First-principles data

atomic Si adsorbed on stepped Rh(211), silicon coverage of 1.4 nm⁻², most stable position by rev-vdW-DF2 -> largest host-lattice atomic displacement u_max 0.17 angstrom, elastic energy of the host crystal 0.18 eV
zincblende GaAs, complex of a vacancy on the As sublattice and a Se-on-As substitution, overall spin moment 1 μB when the defect charge is +1, 0 μB when it is 0 by DD-r2SCAN (remark: one charge is never the lowest (negative U); one vibration describes it poorly; such values missed their lab check) -> effective harmonic phonon energy of the q = +1 potential energy curve in the +1/0 configuration coordinate diagram 9 meV, Huang–Rhys factor S for relaxation in charge state 0 from the geometry of charge state +1 34, effective harmonic phonon energy of the q = 0 potential energy curve in the +1/0 configuration coordinate diagram 10 meV, PL band width W(0 K) for electron capture by the +1 state 0.06 eV
monoclinic HfO2(-111) hydroxylated to 2.3 terminal OH/nm² and 2.3 bridging OH/nm², reaction O-H* + SnI4 → O-SnI3* + HI (first ligand exchange), 1.31 nm² surface cell by HSE06-D3(BJ)//r2SCAN+rVV10 (remark: not checked against measurements) -> initial-state adsorption energy ΔE_ads (negative if energetically favourable) -1.85 eV, ΔE from infinitely separated reactants to infinitely separated products -0.56 eV, reaction energy ΔE from non-interacting reactants to adsorbed products, desorption not included -1.35 eV, E_des of the gas-phase product 0.79 eV
amorphous In-Ga-O with In:Ga = 2:1, In atom (bonded to 7 O; to 6 O without the defect; 3.25 Å from the defect) at interstitial H (charge -1; as a hydroxyl; nearest metals Ga at 2.6 Å, In at 2.7 Å, In at 2.7 Å, In at 2.8 Å and Ga at 3.0 Å) by LAK on r2SCAN geometries (remark: such values missed their lab check, which had only other elements; a learned potential made the glass; it may ionize in a larger cell; metals trap two of the electrons, and in HSE06 such forms are almost never as stable as charge +1) -> C_Q(¹¹⁵In) -220 MHz
amorphous In3GaZn2O8 capped with amorphous Al2O3, O atom (bonded to 1 C at 1.30 Å and 1 In at 2.22 Å with an angle of 110°; bonded to the added C; 1.4 Å into the amorphous In3GaZn2O8 from the interface) at C on O's site with added H (charge +7; 0.6 Å into the amorphous In3GaZn2O8 from the interface) in a stack by r2SCAN ΔSCF on HSE06 geometries (remark: atoms' shifts narrowly missed their lab check; one small model of the interface; includes a wider rearrangement of the stack; an unsure alignment; atoms move off their sites) -> O 1s core-level shift relative to the same atom in the defect-free structure 2.44 eV
reaction TaF* → Ta* + F* on Al-terminated Al3Ta(110) precovered with 9.3 C per nm², 1.4 nm² surface supercell by rev-vdW-DF2 (remark: this method missed its lab check on clean surfaces' barriers; the surface itself rearranges; the layer rearranges into a lower form than its reference; an adsorbed state may be short-lived; the layer has a lower arrangement that the search missed; the barrier may be too high, as the path starts above the reactants' lowest state; the saddle has no imaginary mode on a rigid slab; counts from the reactant's rearranged layer; the top may be too high, as its layer is in a higher form than the reactant's; the search may have missed a lower arrangement of the layer; may include a further rebuilding of the surface; the barrier may be too low, as DFT didn't follow the whole path) -> activation energy from the adsorbed reactant 1.63 eV
hydrogen interstitial (H_i) in a-In-Ga-Zn-O with In:Ga:Zn = 4:2:3, model 3 (168 atoms/cell) by r2SCAN + transition-state theory (remark: a learned potential made the glass; not checked against measurements) -> H/D diffusivity ratio, DH/DD, at 100 °C 2.3, H/D diffusivity ratio, DH/DD, at 200 °C 2.0, H/D diffusivity ratio, DH/DD, at 300 °C 1.8
wurtzite ZnO (P63mc), Al on Zn's site next to Mg on Zn's site, charge +1, Cs symmetry, local vibrational mode: the 3rd highest of 9 by r2SCAN meta-GGA (remark: its lab check passed, but had no case like this) -> ω_harm 686 1/cm, ω_harm (¹⁶O→¹⁸O, one O at 1.79 Å from defect Al) 676 1/cm
cubic Ga7AlAs8 (F-43m, #216), Cu-on-Al substitution, alloy with an ordered atomic arrangement by DD-RSH-CAM (remark: this method missed its lab check on levels) -> zero-phonon line (ZPL) for hole capture at q = -2 0.95 eV, Franck-Condon shift dFC for capture of a hole by a center of charge -2 0.17 eV, average phonon energy ⟨ħω⟩ for hole trapping at a defect of charge -2 23 meV, lower bound on the Huang–Rhys factor S for hole capture in charge state -2 7.3, crossing-point barrier for nonradiative multiphonon hole capture by the center in charge state -2 0.94 eV, PL peak position for radiative hole capture by the -2 charge state 0.79 eV
an adatom of Zr on free-standing monolayer h-BN by r2SCAN+rVV10 (remark: such values missed their lab check) -> double donor level (+/2+) above Ev -1.63 eV, ε(+2/+1) vs. vacuum -7.67 eV, donor level (0/+) above Ev 1.92 eV, ε(+1/0) vs. vacuum -4.12 eV
amorphous SiO2 surface with 1.4 free OH/nm², etch step (*O)3Si(OH) + HF(g) → (*O)2SiF(OH) + *OH (HF breaking the Si-O back bond), reacting Si initially has O nearest neighbors at 1.62, 1.63, 1.65 and 1.66 Å and loses its bond to the one at 1.66 Å, 1.45 nm² cell by transition-state theory on r2SCAN+rVV10 (remark: this method missed its lab check on barriers; one patch of a glass that a learned potential made; one site of one small amorphous model; the surface is metastable, as it has a lower form) -> decadic logarithm of the barrier-crossing rate constant in s⁻¹ from the adsorbed state at 25 °C 0.4, decadic logarithm of the barrier-crossing rate constant in s⁻¹ from the adsorbed state at 250 °C 5.2, decadic logarithm of the barrier-crossing rate constant in s⁻¹ from the adsorbed state at 600 °C 7.8
aqueous-phase hydrolytic cleavage of the Ge–H bond of GeH3-H with H3O⁺ as the acid, 3 more waters included explicitly, 1 mol dm⁻³ etchant, proceeds directly with no adduct by LC-ωPBE-D3(BJ)/SMD//B3LYP-D4 (remark: this method missed its lab check; the change with temperature is unreliable; ωB97M-V's barriers for Ge and SiGe are far above those from measured etch rates) -> common logarithm of the transition-state theory (TST) rate per bond per second in 1 molar etchant at 80 °C -10.6, common logarithm of the transition-state theory (TST) rate per bond per second in 1 molar etchant at 160 °C -7.6